Simulation summary

[GGA-PBEsol] SnCs2BrI5 [I4mm], neutral Sn vacancy defect (Vac_Sn), cell size N_atoms = 36: average outward displacement of the defect's nearest neighbors = -0.007 Å, displacement d_max of the most displaced host atom = 1.785 Å
[GGA-PBE] NiFeSe2 (11-20) surface [P-3m1], 5.4 Å slab (remark: doubtful): work function Φ = 4.8 eV
[DFT-LDA] Pb2PF (11-20) surface [R-3m], 4.2 Å slab (remark: doubtful: it includes the strain energy of another functional's geometry): surface energy γ = 0.4 J m⁻²
[GGA-PBE] D022 zirconium trialuminide, Hg-for-Al substitution (Hg_Al) (site 2 of 2), 1 of 27 replaced: cell parameter a = 3.971 Å, c-axis lattice parameter = 9.054 Å, ⟨dNN⟩ (dopant site, 12-fold coordination) = 2.972 Å, volume change per atom = 0.886 %
[PET-OMat-S (machine-learned potential)] orthorhombic nickel monosilicide [Pnma]: ΔHf = -0.5 eV/atom; vs experimental value: formation enthalpy = -20.6 kcal/mol, or -0.447 eV/atom (298 K)
[optB88-vdW] AlScY2O6, film with its surfaces parallel to the (11-20) planes, with a thickness of about 8 Å: CBM depth below vacuum = 2.8 eV
[GGA-PBEsol] yttrium orthoniobate [P2/c], N-for-O substitution (N_O) (4-fold site), 6.25% N substitution: cell parameter a = 5.056 Å, b = 5.417 Å, c-axis lattice parameter = 5.339 Å, mean separation between the doped site and its nearest neighbour (NN) = 1.973 Å, volume change per atom = 0.783 %
[PBE+D3] copper dibromide [C2/m], biaxially strained by -0.8% in the (001) plane: electronic density of states near the Fermi level (within about 0.4 eV) = 0.624 states/eV per atom